Task: estimate the r2SCAN+D3(BJ)-ATM result for ordered In$_{1.5}$Ga$_{0.5}$O$_3$ [R3, rhombohedral].
Answer: theoretical smallest direct gap 2.183 eV

Task: estimate the r2SCAN+D3(BJ)-ATM result for Cd$_4$Mg$_2$STe$_5$ [P3m1, trigonal].
Answer: formation energy -0.76 eV per atom

Task: estimate the PBEsol result for BaPdO3 [P63mc].
Answer: lowest optical phonon at the zone centre (negative if imaginary) 82.31 cm⁻¹

Q: What does SOGGA give for Hf$_2$ZrS$_6$ [Cm, monoclinic] (uniaxially strained by +2% along [100], zero transverse strain)?
A: The theoretical smallest direct gap is 0.931 eV.